When the reaction Mo(cht)(CO)3 → Mo(cht)(CO)2* + CO* (Mo(cht)(CO)3 = tricarbonyl(cycloheptatriene)molybdenum) on pristine (100) surface of TiN (A = 1.16 nm² per cell) is calculated with optB88-vdW//r2SCAN+rVV10 (remark: not checked against measurements), the reaction energy from the separated reactants to the adsorbed products, with the surface annealed is -2.36 eV.

When the reaction Al* + 3 Hacnac(g) → Al vacancy holding 3 H + Al(acnac)3(g) (acnac = 4-iminopent-2-en-2-olate) at a top Al atom (originally bonded to 3 O) on bare amorphous Al2O3 (1.11 nm² cell) is calculated with ωB97M-V//r2SCAN+rVV10 (remark: r2SCAN+rVV10 missed its lab check on which materials etch; one patch of a glass that a learned potential made), the ΔE_overall per atom removed is -3.08 eV.

When O vacancy decorated with 2 F atoms near the amorphous HfO₂/amorphous InGaZn₄O₇ interface (0.6 Å into the a-InGaZn₄O₇ from interface 1) is calculated with r²SCAN (remark: one site in one model; not checked against measurements), the total energy gain from adding 2 free F atoms, charge state 0 throughout is 10.64 eV.

We ran LAK on r2SCAN geometries on a Zn atom (bonded to 5 O at 1.91 to 2.45 Å) in amorphous InZnO_x (In/Zn = 1/1) (undefected host, quenched structure no. 2) (remark: such values missed their lab check; a learned potential made the glass) and found that its ⁶⁷Zn quadrupolar coupling constant C_Q is 22.7 MHz.

We ran ωB97M-V//ωB97X-D3(BJ) on the gas-phase dissociation Ti(SiH3)(OMe)3⁻ → Ti(SiH3)(OMe)2⁻ + OCH3 (remark: not checked against measurements) and found that its ΔE of dissociation at 0 K is 4.28 eV.

When the reaction C2H6* → C2H5* + H* on Al/Sc-terminated Al3Sc(111) is calculated with harmonic transition-state theory on optB88-vdW//rev-vdW-DF2 (remark: the same calculation in rev-vdW-DF2 missed its lab check on barriers), the base-10 logarithm of the forward reaction rate constant in s⁻¹ at 200 °C is -0.8, the base-10 logarithm of the forward reaction rate constant in s⁻¹ at 300 °C is 1.5, the base-10 logarithm of the forward reaction rate constant in s⁻¹ at 400 °C is 3.1, the log10 of the backward rate constant in site⁻¹ s⁻¹ at 300 °C and unit coverages is 3.2 and the log10 γ at 300 °C, γ = reaction probability per gas-surface collision is -10.2.

When AlH2(N(CH3)3) adsorbed on Al-terminated θ-CuAl2(001) is calculated with rev-vdW-DF2, the Bader net charge Q_ads is -0.32 e, the adsorbate-induced work function change, one adsorbate per 1.46 nm² is -1.08 eV and the harmonic ν_max of the adsorbate is 3043 1/cm.

We ran optB88-vdW//rev-vdW-DF2 on CH₂CHCHC(ads) → CHCHCHC(ads) + H(ads) on Si-terminated C54-phase TiSi₂(111) (remark: not checked against measurements; the surface itself rearranges) and found that its ΔE_rxn (species adsorbed separately) is 0.16 eV.

When a C atom (bonded to 3 H and C) of intact adsorbed (1,3-cyclohexadiene)(methylcyclopentadienyl)iridium on O-covered Ir(111) (0.25 ML, fcc sites, 2×2) (surface coverage 0.98 nm⁻²) is calculated with PBEsol ΔSCF on r2SCAN+rVV10 geometries (remark: not checked against measurements; the hole is probably overscreened in this small cell), the core-level C 1s binding-energy shift (relative to C bonded to 3 H and C in gaseous Ir(MeCp)(chd), after adding the adsorbate-free surface's work function) is 1.09 eV.

We ran ωB97X-V on the post-reaction complex for the gas-phase ligand metathesis WCl₅ + Zn(C₂H₅)₂ → W(C₂H₅)Cl₄ + Zn(C₂H₅)Cl (doublet state) and found that its Zn–Cl distance (bond formed in the reaction) is 2.37 Å and its MBO of the Zn–Cl bond that forms in the reaction is 0.48.

We ran harmonic transition-state theory on rev-vdW-DF2 on the decomposition of adsorbed SiHOCH(CH₂N(CH₃)₂)(CH₃) to adsorbed 1-dimethylamino-2-propoxide and adsorbed SiH on Cu(111) (dmap: 1-dimethylamino-2-propoxide) (remark: this method missed its lab check on barriers) and found that its base-10 logarithm of the forward reaction rate constant in s⁻¹ at 200 °C is 0.3, its base-10 logarithm of the forward reaction rate constant in s⁻¹ at 300 °C is 2.4, its base-10 logarithm of the forward reaction rate constant in s⁻¹ at 400 °C is 3.9 and its log10 of the backward rate constant in site⁻¹ s⁻¹ at 300 °C and unit coverages is 8.8.

We ran PW6B95-D3(BJ) on a saddle from the learned potential OrbMol-v2 on the gas-phase ligand exchange Rh(hfac)(CO)2 + Al(CH3)3 → Rh(CH3)(CO)2 + Al(hfac)(CH3)2 (hfac: hexafluoroacetylacetonate) (remark: not checked against measurements; DFT didn't confirm this saddle) and found that its TS electronic energy relative to the isolated reactants (singlet surface, step 2 of 2) is -81.4 kJ mol⁻¹.

We ran rev-vdW-DF2//r2SCAN+rVV10 on the reaction PH3(g) + H* → PH2* + H2(g) (exchange with a surface group; the two bonds swap partners) at a surface Ge atom on Ge(111):H (A = 1.25 nm² per surface cell) (remark: not checked against measurements) and found that its energy barrier measured from the adsorbed state is 1.80 eV, its transition-state energy relative to the separated reactants is 1.67 eV, its E_a,rev (from adsorbed products) is 2.09 eV and its maximum uphill energy along the full pathway through desorption, from any state to any later one is 1.80 eV.

We ran harmonic transition-state theory on r2SCAN+rVV10//rev-vdW-DF2 on the reaction CHCCHCCHCHO* → CHCCHCCHCO* + H* on Ru(0001) (remark: the same calculation in rev-vdW-DF2 missed its lab check on barriers) and found that its base-10 logarithm of the forward reaction rate constant in s⁻¹ at 200 °C is 13.0, its base-10 logarithm of the forward reaction rate constant in s⁻¹ at 300 °C is 13.1, its base-10 logarithm of the forward reaction rate constant in s⁻¹ at 400 °C is 13.1, its log10 of the backward rate constant in site⁻¹ s⁻¹ at 300 °C and unit coverages is 8.3 and its log10 γ at 300 °C, γ = reaction probability per gas-surface collision is 0.0.

When In_6 on clean tetragonal W₂N(001) (β-Mo₂N structure) (most stable horizontal arrangement) is calculated with GGA-PBEsol (remark: the surface is metastable, as it has a lower form), the closest In···In contact within the cluster is 3.06 Å, the shortest adsorbate–N(surface) distance is 2.41 Å, the net atomic charge summed over the cluster, Bader method is 0.19 e, the Hirshfeld net spin population N↑ − N↓ of the cluster is 0.0 Bohr magnetons and the E_adh (vs. isolated cluster at its as-adsorbed geometry, positive if bound) is 12.13 eV.

We ran DFT-LDA on the tetragonal (P42/nmc) phase of ZrO₂ doped with Yb on 6.25% of cation sites, with 1.56% of the O sites vacant for charge compensation (stress-free, Zr₃₀Yb₂O₆₃ SQS supercell, one configuration) (remark: the same calculation in r2SCAN+rVV10 missed its lab check) and found that its ΔE vs. Pca2_1 is -20.1 meV per formula unit.